- MnK2I5(100) slab (space group I4mm), 4.2 Å film: GGA-PBEsol net spin moment 0.5 μB per atom